Computed values

According to SevenNet-l3i5 (machine-learned potential), HgZnCs4Cl8 (Pm) (remark: doubtful: it relaxed to a cell whose proportions differ from the given one's by over 8%) has an energy of formation of -1.6 eV per atom.